rev-vdW-DF2 run on AlPGeS (space group P3m1), on the lattice of AlPSiS finished: electron effective mass m* = 0.45 m0
SCAN+rVV10 run on monoclinic C10 F4 N4 S4 (space group P2_1/c, #14) finished: electron effective mass m* = 4.61 m0
PBEsol run on Sn3Si2GeN8 (space group Cm), at 2.5 GPa finished: electron effective mass m* = 0.27 m0
vdW-DF2 run on monoclinic Al7 As3 P2 Sb2 (space group Cm, #8) finished: electron effective mass m* = 0.38 m0
PBEsol run on CuAg3Zn2Si2S8 (space group P1), -1% uniaxial strain along [010] finished: electron effective mass m* = 0.20 m0
r2SCAN run on cubic Ba1 K1 P1 (space group F-43m, #216), +2.4% biaxial strain parallel to (110), zero out-of-plane strain finished: electron effective mass m* = 0.27 m0
GLLB-SC run on orthorhombic Br1 I2 Pb1 Tl1 (space group Pmmm, #47), at 2 gigapascals finished: electron effective mass m* = 0.57 m0
r2SCAN+D4 run on C6FI2N3O6 (space group C2), at 2 GPa (remark: doubtful) finished: electron effective mass m* = 3.81 m0
optB86b-vdW run on Sr2CN2Cl2 (space group P-3m1) finished: electron effective mass m* = 0.77 m0
GFN1-xTB (tight binding) run on orthorhombic ordered Cu2Cd0.5Hg0.5Br4 (space group Amm2, #38) finished: electron effective mass m* = 0.55 m0
r2SCAN+D3(BJ) run on monoclinic Hf2 Pt1 S2 Se4 (space group Cm, #8), uniaxial ε_[001] = +2%, ε⊥ = 0 finished: electron effective mass m* = 1.50 m0
HSE06 run on ilmenite lithium niobate, +0.75% uniaxial deformation along [1-100] (remark: doubtful) finished: electron effective mass m* = 2.17 m0
r2SCAN run on hexagonal C1 Cs1 O5 Pu1 (space group P6_3/mmc, #194) (remark: doubtful) finished: electron effective mass m* = 9.02 m0
rev-vdW-DF2 run on HfW2S8 (space group P-3m1) (remark: doubtful) finished: electron effective mass m* = 0.84 m0
rev-vdW-DF2 run on triclinic C2 Cl1 N1 O1 (space group P-1, #2), at 0.5 gigapascals finished: electron effective mass m* = 3.17 m0
LDA run on Zn2STe (space group I-42d) finished: electron effective mass m* = 0.12 m0